Computed values

* silanol-terminated SiO2(101) in the α-cristobalite structure, α_OH = 4.9 OH/nm² (single silanols only), reaction O-H* + SiMe3(NEt2) → O-SiMe2(NEt2)* + CH4 (first ligand exchange), 1.63 nm² cell: transition-state theory on rev-vdW-DF2//r²SCAN+rVV10 (remark: r2SCAN+rVV10 missed its lab check on barriers) log k (base 10, s⁻¹) referenced to the adsorbed state, T = 100 °C -11.5, log k (base 10, s⁻¹) referenced to the adsorbed state, T = 200 °C -6.3, log k (base 10, s⁻¹) referenced to the adsorbed state, T = 300 °C -2.9, log k (base 10, s⁻¹) referenced to the adsorbed state, T = 400 °C -0.5
* otherwise H-passivated Si(110) surface, reaction GeCl4(g) → GeCl3* + Cl* (dissociative adsorption) at two bonded surface atoms (bare Si and bare Si), 1.25 nm² cell: transition-state theory on rev-vdW-DF2//r²SCAN+rVV10 (remark: r2SCAN+rVV10 missed its lab check on barriers) log k (base 10, s⁻¹) referenced to the adsorbed state, T = 800 °C 12.0, log k (base 10, s⁻¹) referenced to the adsorbed state, T = 1000 °C 12.0
* Ge monolayer on Si(001)-(2×1), bare except at the reaction site, reaction SiH2CH3* → SiH2* + CH3* (decomposition of an adsorbed fragment; the group's CH3 moves to a surface Ge atom that is two bonds from its site, and its Si atom bonds to a surface Ge atom that is two bonds from its site) at the two atoms of one dimer (Ge-SiH2CH3 and Ge-H), 2.36 nm² cell: transition-state theory on RPBE//r²SCAN+rVV10 (remark: r2SCAN+rVV10 missed its lab check on barriers; a state with two lone dangling bonds may have a lower, spin-polarized form; a structure isn't fully relaxed) log10(k/s⁻¹) at 400 °C -2.1, log10(k/s⁻¹) at 600 °C 1.1, log10(k/s⁻¹) at 800 °C 3.1, log10(k/s⁻¹) at 1000 °C 4.5